First-principles data

[r2SCAN on HSE06 geometries] rutile (O2Ti), pair made of Ga replacing Ti and a missing O atom, charge +2, spin 1/2, about C1 symmetry, nucleus: Ti with 6 O at 1.90 to 2.01 Å, 4.44 Å from the atom with the most spin: ⁴⁷Ti QCC = -14.8 MHz, net spin within the atom's Voronoi cell = 0.000 electrons